## amorphous InGaZnO4 generated with a cooling rate of 270 K/ps, 24 Zn atoms, quenched, defect-free, sample ID 8
LAK on r²SCAN geometries results
remark: such values missed their lab check; a learned potential made the glass
mean absolute ⁶⁷Zn quadrupolar coupling constant C_Q over all sites: 26.7 MHz
mean absolute ⁶⁷Zn quadrupolar coupling constant C_Q over the 19 sites coordinated by 4 O atoms: 26.8 MHz
mean absolute ⁶⁷Zn quadrupolar coupling constant C_Q over the 4 sites coordinated by 5 O atoms: 21.2 MHz